DFT results

According to PBEsol ΔSCF on r2SCAN+rVV10 geometries, an F atom (bonded to C, and to Hf of the surface) of intact adsorbed hexafluoroacetylacetone (enol) on fluorine-terminated m-HfO2(001) with a bridging F density of 7.6 nm⁻² (adsorption density 0.95 nm⁻²) (remark: its lab check passed, but had no case like this; one of several forms of this termination; the surface is metastable, as it has a lower form; at best metastable, as a reacted form is lower) has a F 1s binding energy (referenced to the vacuum level of the adsorbate-free surface, calibrated to one measured line) of 693.96 eV.
According to PBEsol ΔSCF on r2SCAN+rVV10 geometries, an F atom (in F5W; bonded to W; F-W 1.83 Å; one of 2 alike) of reacted WF6 (split into F5W (on In and O) and F (on In)) on bixbyite In2O3 exposing an adsorbate-free (111) plane (adsorption density 0.56 nm⁻²) (remark: its lab check passed, but had no case like this; other products may be lower; less sure, as electrons probably drifted into a level that the hole pulls down) has a F 1s binding energy (referenced to the vacuum level of the adsorbate-free surface, calibrated to one measured line) of 691.51 eV.